Computed values

- F on O's site in amorphous In-Ga oxide (In:Ga = 1:1), charge +1, as a fluoride ion, with F bonded to Ga at 1.94 Å, In at 2.16 Å: r2SCAN (remark: a learned potential made the glass) ω_max of the defect (harmonic, host fixed) 466 cm-1, net Bader charge of that fluorine atom -0.81 e
- one N atom replacing one O atom in amorphous In-Ga oxide (In:Ga atomic ratio 3:1), charge -1, as a nitride ion, with N bonded to Ga at 1.96 Å, Ga at 1.96 Å, In at 2.15 Å, In at 2.22 Å: r2SCAN (remark: a learned potential made the glass) ω_max of the defect (harmonic, host fixed) 618 cm-1, net Bader charge of that nitrogen atom -1.56 e
- F interstitial in amorphous Ga-Zn-O (Ga:Zn = 1:5), charge state -1, fluoride ion, bond lengths F–Ga 1.99 Å, F–Zn 2.05 and 2.27 Å: r2SCAN (remark: a learned potential made the glass) ω_max of the defect (harmonic, host fixed) 373 cm-1, net Bader charge of that fluorine atom -0.80 e
- one F atom replacing one O atom in amorphous In-Zn oxide (In:Zn atomic ratio 5:1), charge +1, as a fluoride ion, with F bonded to In at 2.22 Å, In at 2.23 Å, In at 2.38 Å, In at 2.47 Å: r2SCAN (remark: a learned potential made the glass) ω_max of the defect (harmonic, host fixed) 405 cm-1, net Bader charge of that fluorine atom -0.81 e
- Cl interstitial in amorphous In-Ga-Zn-O (In:Ga:Zn = 1:4:1), charge -1, as a chloride ion, with Cl bonded to In at 2.53 Å, In at 2.56 Å, Ga at 2.66 Å: r2SCAN (remark: a learned potential made the glass) ω_max of the defect (harmonic, host fixed) 305 cm-1, net Bader charge of that chlorine atom -0.67 e
- O interstitial in amorphous Ga-Zn-O (Ga:Zn = 1:2), charge -2, as an oxide ion, with O bonded to Ga at 1.87 Å, Zn at 1.95 Å, Zn at 2.03 Å: r2SCAN (remark: a learned potential made the glass) ω_max of the defect (harmonic, host fixed) 592 cm-1, net Bader charge of that oxygen atom -1.31 e
- Cl on O's site in amorphous InGaZnO4 (cooled at 3 K/ps), charge +1, as a chloride ion, with Cl bonded to Ga at 2.30 Å, In at 2.49 Å, In at 2.63 Å: r2SCAN (remark: a learned potential made the glass) ω_max of the defect (harmonic, host fixed) 292 cm-1, net Bader charge of that chlorine atom -0.61 e
- one F atom replacing one O atom in amorphous In-Ga oxide (In:Ga atomic ratio 1:2), charge -1, as a fluoride ion, with two electrons trapped near it, with F bonded to Ga at 1.95 Å, In at 2.17 Å, In at 2.28 Å: r2SCAN (remark: a learned potential made the glass; the ion has left its site, so it's more like an interstitial near a neutral vacancy) ω_max of the defect (harmonic, host fixed) 448 cm-1, net Bader charge of that fluorine atom -0.80 e
- interstitial F in amorphous In-Ga-Zn oxide (In:Ga:Zn = 3:2:1), charge -1, as a fluoride ion, with F bonded to In at 2.07 Å, Zn at 2.11 Å: r2SCAN (remark: a learned potential made the glass) ω_max of the defect (harmonic, host fixed) 426 cm-1, net Bader charge of that fluorine atom -0.79 e
- N on O's site in amorphous Ga2O3, charge -1, as a nitride ion, with N bonded to Ga at 1.84 Å, Ga at 1.84 Å, Ga at 1.88 Å: r2SCAN (remark: a learned potential made the glass) ω_max of the defect (harmonic, host fixed) 724 cm-1, net Bader charge of that nitrogen atom -1.60 e
- Cl on O's site in amorphous In-Ga-Zn oxide (In:Ga:Zn = 1:1:2), charge +1, as a chloride ion, with Cl bonded to Zn at 2.37 Å, In at 2.55 Å, Zn at 2.61 Å, In at 2.63 Å: r2SCAN (remark: a learned potential made the glass) ω_max of the defect (harmonic, host fixed) 293 cm-1, net Bader charge of that chlorine atom -0.64 e
- one added water molecule (whole or as two hydroxyls) in amorphous In-Ga oxide (In:Ga = 2:1), charge 0, as two hydroxyls, with O bonded to In at 2.16 Å, In at 2.20 Å, In at 2.46 Å, and O bonded to Ga at 2.07 Å, Ga at 2.09 Å, In at 2.38 Å: r2SCAN (remark: a learned potential made the glass) ω_max of the defect (harmonic, host fixed) 3729 cm-1, mean Bader charge on those oxygen atoms -1.27 e
- F interstitial in amorphous In-Ga-Zn-O (In:Ga:Zn = 2:1:3), charge state -1, fluoride ion, bond lengths F–Zn 2.13 Å, F–In 2.36 and 2.45 Å: r2SCAN (remark: a learned potential made the glass) ω_max of the defect (harmonic, host fixed) 282 cm-1, net Bader charge of that fluorine atom -0.82 e
- interstitial F in amorphous Ga-Zn oxide (Ga:Zn = 2:1), charge -1, as a fluoride ion, with F bonded to Zn at 1.97 Å, Zn at 2.03 Å, Zn at 2.48 Å: r2SCAN (remark: a learned potential made the glass) ω_max of the defect (harmonic, host fixed) 415 cm-1, net Bader charge of that fluorine atom -0.81 e
- F interstitial in amorphous In-Ga-Zn-O (In:Ga:Zn = 2:2:1), charge state -1, fluoride ion, bond lengths F–Zn 2.01 Å, F–In 2.24 and 2.27 Å: r2SCAN (remark: a learned potential made the glass) ω_max of the defect (harmonic, host fixed) 365 cm-1, net Bader charge of that fluorine atom -0.80 e
- F on O's site in amorphous In-Ga-Zn oxide (In:Ga:Zn = 1:2:1), charge +1, as a fluoride ion, with F bonded to Ga at 1.97 Å, Ga at 2.10 Å, In at 2.53 Å: r2SCAN (remark: a learned potential made the glass) ω_max of the defect (harmonic, host fixed) 359 cm-1, net Bader charge of that fluorine atom -0.80 e